Calculated properties

[r²SCAN] Pd₃Te₂ [Cmcm]: CIELAB lightness L* = 80, redness (a*) = 2, CIE b* = 14, C* (CIELAB color) = 14
[r²SCAN] CaLaPd2In4 [Amm2]: CIELAB lightness L* = 79, redness (a*) = -2, CIE b* = 0.00, C* (CIELAB color) = 2
[r²SCAN] Hf₂IrCu [Fm-3m]: CIELAB lightness L* = 71, redness (a*) = 8, CIE b* = 14, C* (CIELAB color) = 16
[r²SCAN] SbP₂O₆ [Cmcm]: CIELAB lightness L* = 35, redness (a*) = 0.00, CIE b* = -6, C* (CIELAB color) = 6
[r²SCAN] LaSc2Zr [P4/mmm]: CIELAB lightness L* = 83, redness (a*) = 1, CIE b* = 3, C* (CIELAB color) = 3
[r²SCAN] CaCu₅Al₂ [Immm]: CIELAB lightness L* = 92, redness (a*) = -1, CIE b* = 16, C* (CIELAB color) = 16
[r²SCAN] Sc6Ni5Cu [Cmmm]: CIELAB lightness L* = 65, redness (a*) = 5, CIE b* = -3, C* (CIELAB color) = 6
[r²SCAN] Mg4Ag3Sn [R-3m]: CIELAB lightness L* = 91, redness (a*) = -1, CIE b* = 0.00, C* (CIELAB color) = 1
[r²SCAN] Rh4Ir5Pt [C2/m]: CIELAB lightness L* = 91, redness (a*) = -1, CIE b* = 1, C* (CIELAB color) = 1
[r²SCAN] Sr2Ir3ZnSi4 [P-4m2]: CIELAB lightness L* = 79, redness (a*) = 10, CIE b* = 6, C* (CIELAB color) = 12
[r²SCAN] SrRh₆Sb₃As [P-6m2]: CIELAB lightness L* = 77, redness (a*) = -3, CIE b* = 3, C* (CIELAB color) = 4
[r2SCAN+rVV10] SrBiAs [Cmcm]: CIELAB lightness L* = 82, redness (a*) = -3, CIE b* = 17, C* (CIELAB color) = 17